In₃As₂Sb in P3m1 by PBE -> crystal density 5.347 g/cm3, avg. NN distance rNN 2.708 angstrom, lattice parameter a 4.484 angstrom, unit cell dimension c 10.99 angstrom, average In-site bond length (4 nearest neighbors) 2.748 angstrom